Task: estimate the DFT (PBEsol) result for zinc thioaluminate (ZnAl$_2$S$_4$) [I-4] (window: 120 400).
Answer: phonon frequency ω of the strongest Raman-active mode with 120 < ω < 400 cm⁻¹ 224 cm-1, Raman scattering efficiency of the strongest peak in the 120–400 cm⁻¹ range 1090.5 10⁻⁹ per cm and steradian, total Raman scattering efficiency in the 120–400 cm⁻¹ range (excluding LO modes) 1345.2 10⁻⁹ per cm and steradian, fraction of the full spectrum's integrated Raman intensity due to the strongest line from 120 to 400 cm⁻¹ 72 % and maximum phonon frequency ω$_{max}$ at the Gamma point (no NAC) 446 cm-1

Task: estimate the DFT (r2SCAN) result for KNbO3 [C2/m] (window: 120 400) (remark: with a line 94% as strong at 386 cm⁻¹).
Answer: phonon frequency ω of the strongest Raman-active mode with 120 < ω < 400 cm⁻¹ 294 cm-1

Q: What does rev-vdW-DF2 give for SnClF [P21/m] (window: 120 400)?
A: The phonon frequency ω of the strongest Raman-active mode with 120 < ω < 400 cm⁻¹ is 220 cm-1 and the maximum phonon frequency ω$_{max}$ at the Gamma point (no NAC) is 310 cm-1.

Task: estimate the DFT (r2SCAN) result for Ba2GeS3F2 [Pnma] (window: 120 400).
Answer: phonon frequency ω of the strongest Raman-active mode with 120 < ω < 400 cm⁻¹ 289 cm-1, Raman scattering efficiency of the strongest peak in the 120–400 cm⁻¹ range 286.9 10⁻⁹ per cm and steradian, total Raman scattering efficiency in the 120–400 cm⁻¹ range (excluding LO modes) 764.3 10⁻⁹ per cm and steradian, fraction of the full spectrum's integrated Raman intensity due to the strongest line from 120 to 400 cm⁻¹ 26 % and maximum phonon frequency ω$_{max}$ at the Gamma point (no NAC) 466 cm-1

Q: What does r2SCAN+rVV10 give for titanium oxysulfate (TiO(SO$_4$)) [P2$_1$/c] (window: 120 400)?
A: The phonon frequency ω of the strongest Raman-active mode with 120 < ω < 400 cm⁻¹ is 290 cm-1, the Raman scattering efficiency of the strongest peak in the 120–400 cm⁻¹ range is 642.7 10⁻⁹ per cm and steradian, the total Raman scattering efficiency in the 120–400 cm⁻¹ range (excluding LO modes) is 1513.9 10⁻⁹ per cm and steradian, the fraction of the full spectrum's integrated Raman intensity due to the strongest line from 120 to 400 cm⁻¹ is 11 % and the maximum phonon frequency ω$_{max}$ at the Gamma point (no NAC) is 1219 cm-1.

Task: estimate the DFT (r2SCAN) result for SnS$_8$F$_2$ [P1] (remark: with a line 99% as strong at 227 cm⁻¹).
Answer: phonon frequency ω of the strongest Raman-active mode with 120 < ω < 400 cm⁻¹ 159 cm-1

Task: estimate the DFT (PBEsol) result for Sr$_2$BN$_5$ [R-3m] (window: 120 400).
Answer: phonon frequency ω of the strongest Raman-active mode with 120 < ω < 400 cm⁻¹ 150 cm-1, Raman scattering efficiency of the strongest peak in the 120–400 cm⁻¹ range 710.6 10⁻⁹ per cm and steradian, total Raman scattering efficiency in the 120–400 cm⁻¹ range (excluding LO modes) 967.7 10⁻⁹ per cm and steradian, fraction of the full spectrum's integrated Raman intensity due to the strongest line from 120 to 400 cm⁻¹ 33 % and maximum phonon frequency ω$_{max}$ at the Gamma point (no NAC) 2166 cm-1

Q: What does DFT (r2SCAN) give for V$_3$Th$_2$KO$_{12}$ [C2/c] (remark: with a line 91% as strong at 356 cm⁻¹)?
A: The phonon frequency ω of the strongest Raman-active mode with 120 < ω < 400 cm⁻¹ is 326 cm-1.